First-principles data

zinc-blende-type GaN alloyed with Nd at a cation fraction of 25% (zero external stress, random alloy modelled by one Ga<sub>36</sub>Nd<sub>12</sub>N<sub>48</sub> SQS) was studied in DFT-LDA (remark: not checked against measurements), where its a-axis lattice constant equals 4.678 Å.